DFT results

Q: What does DFT (LDA) give for Hg₂Ge₂P₃Bi (C2)?
A: The calculated band gap is 0.0 eV.

Task: estimate the M06-HF result for ScIn2AlN4 (I-4).
Answer: calculated band gap 8.9 eV